Simulation summary

crystal & space group & system & experimental value & functional & remark & result \\
\hline
intermetallic Sc$_{4}$Cu$_{3}$AuGa$_{4}$ & Pm & - & - & TM & doubtful: it includes the strain energy of another functional's geometry & formation energy referenced to the Pnma phases of ScCuGa and ScAuGa 5.791 meV/atom \\
BeAg2SiSe4 & I-4 & - & - & LAK & - & harmonic average of the effective mass of holes over crystal directions 0.906 m₀; optical transition energy (median) 5.825 eV \\
iridium(III) bromide (IrBr$_{3}$) & C2/m & - & - & rVV10 & - & average electron effective mass 0.90 m₀ \\
LiMgInO3 & Imm2 & - & - & DFT-r2SCAN & - & heat of formation -2.3 eV per atom \\
TaCo$_{2}$P$_{2}$ (tantalum cobalt phosphide) & P-3m1 & P-site Cl, 1-in-12 replacement & - & PBEsol+DMFT & - & largest screened d-shell local moment in the paramagnetic phase 0.167 μB; largest instantaneous d-electron local moment 1.364 μB \\
intermetallic Ti$_{6}$Cu$_{4}$In$_{5}$Pb & Amm2 & - & - & HISS & - & density of electronic states g(E) within roughly 0.4 eV on either side of the Fermi level 0.361 states/eV per atom \\
alpha-lithium oxide & - & Li-site Mn, 1-in-32 replacement & - & r²SCAN+rVV10 & - & substitution energy 4.5 eV \\
intermetallic La$_{3}$Pd$_{2}$NiSn$_{3}$ & P-62m & - & - & DFT-r2SCAN & - & mean atomic volume 23 Å3/atom \\
(010)-oriented intermetallic Ta$_{5}$Cr surface & Cmmm & t$_{film}$ = 13.6 Å & - & r²SCAN+rVV10 & - & work function φ 4.9 eV \\
monoclinic ferric arsenate & - & - & - & OFR2 & not the ground state & magnetization M 0.8 μB/atom \\
LaYSc$_{2}$Zn$_{2}$In$_{2}$ & P-4m2 & - & - & PET-OMat-S (machine-learned potential) & - & mean atomic volume 24 Å3/atom \\
SrTeO4 & P2/c & (010) surface, 12.1 Å film & - & DFT-PBEsol & - & conduction band minimum below the vacuum level 3.8 eV \\
intermetallic AlPt$_{27}$Pd$_{4}$ & Pm-3m & - & - & HSE12 & - & density of electronic states g(E) within roughly 0.4 eV on either side of the Fermi level 0.911 states/eV per atom \\
rhombohedral perovskite lanthanum aluminate & - & Al-site W, 1-in-8 replacement & - & DFT-r2SCAN & doubtful: differences from other cells or methods may come from unequal k-meshes, smearings or other settings & maximum local spin moment 1.439 μB \\
D022 NbPd3 & I4/mmm & V substituting for Pd (site 2 of 2), 1 in 27 & - & r²SCAN+rVV10 & - & density of electronic states g(E) within roughly 0.4 eV on either side of the Fermi level 0.529 states/eV per atom; spin polarization near the Fermi level 2.34 %; total magnetic moment per cell 3.764 μB; maximum local spin moment 2.297 μB \\
zinc molybdate (ZnMoO$_{4}$) & C2/c & two-dimensional structure, 1 ML & - & vdW-DF2 & doubtful: it includes the strain energy of another functional's geometry & heat of formation -2.0 eV per atom \\
Ca5Cu2Cd & I4/mcm & neutral Cd vacancy, 32-atom cell & - & DFT-PBEsol & - & density of electronic states g(E) within roughly 0.4 eV on either side of the Fermi level 0.742 states/eV per atom \\
In2GaPSb2 & I-4m2 & (100) surface, 6.6 Å film & - & r²SCAN+SOC & - & conduction band minimum below the vacuum level 4.5 eV \\
WAlO$_{4}$ (tungsten aluminum oxide) & Cmmm & W-site Ag, 1-in-4 replacement & - & PET-OMAD-S (machine-learned potential) & - & substitution energy 5.4 eV \\
Hf$_{2}$Nb$_{7}$C$_{6}$ (hafnium niobium carbide) & P1 & - & - & HSE03 & - & density of electronic states g(E) within roughly 0.4 eV on either side of the Fermi level 0.254 states/eV per atom \\
HfZr$_{3}$Sb$_{2}$As$_{2}$ & P3m1 & - & - & DFT-HSE06 & - & density of electronic states g(E) within roughly 0.4 eV on either side of the Fermi level 0.250 states/eV per atom \\
Y6Al2N & Fm-3m & (111) surface, 16.4 Å film & - & DFT-HSE06 & doubtful: it includes the strain energy of another functional's geometry & γ$_{surf}$ 1.1 J/m2 \\
In$_{3}$BiTe$_{4}$ (indium bismuth telluride) & I4/mmm & neutral Bi-on-In antisite (site 2 of 2), 32-site supercell, all Δμ = 0 relative to the elemental phases & - & vdW-DF2 & doubtful: it includes the strain energy of another functional's geometry & formation energy 0.6 eV \\
Sc$_{2}$GaAlN$_{4}$ (scandium gallium aluminum nitride) & Cm & Al-site Si, 1-in-4 replacement & - & DFT-r2SCAN & - & a-axis length 11.32 Å; b lattice parameter 3.342 Å; cell length c 6.059 Å; average bond length at the dopant site (4 nearest neighbors) 1.776 Å; atomic volume change ΔΩ/Ω$_{0}$ -0.552 % \\
Cu$_{2}$ZnSiSe$_{2}$Te$_{2}$ & C2 & Si-site B, 1-in-4 replacement & - & DFT-r2SCAN & - & a-axis length 12.72 Å; b lattice parameter 5.696 Å; cell length c 5.683 Å; average bond length at the dopant site (4 nearest neighbors) 2.215 Å; atomic volume change ΔΩ/Ω$_{0}$ -2.445 % \\
TiCrIr6 & P-6m2, No. 187 & neutral interstitial C atom, 24-atom cell, chemical potentials of the pure elements & - & PET-OMat-S (machine-learned potential) & - & formation energy 2.0 eV \\
YMn2Si2 & I4/mmm & (100) surface, 7.7 Å film & - & HSE12 & - & density of electronic states g(E) within roughly 0.2 eV on either side of the Fermi level 0.324 states/eV per atom; spin polarization near the Fermi level 19.70 %; maximum local spin moment 3.891 μB \\
Sc2Pd2Ge3 & Cmcm & (110) surface, 7.8 Å film & - & DFT-r2SCAN & - & density of electronic states g(E) within roughly 0.2 eV on either side of the Fermi level 0.562 states/eV per atom \\
chalcopyrite copper gallium telluride & I-42d & - & band gap 1.23 eV (chalcopyrite) & DFT-PBEsol & - & calculated largest eigenvalue gap in the neighborhood of the Fermi level 0.347 eV; calculated E$_{LUMO}$ − E$_{HOMO}$ 0.347 eV \\
intermetallic YPt$_{2}$Al & R-3m & - & - & r²SCAN+D3(BJ)+SOC & - & mean atomic volume 19 Å3/atom \\
(110)-oriented intermetallic TaNbW$_{2}$ surface & Fm-3m & t$_{film}$ = 6.8 Å & - & MS1 & doubtful: it includes the strain energy of another functional's geometry & γ$_{surf}$ 3.1 J/m2 \\
Ta4NbVN6 & P-6 & neutral N vacancy, 36-atom cell, from the pure elements & - & SevenNet-0 (machine-learned potential) & - & formation energy 1.8 eV \\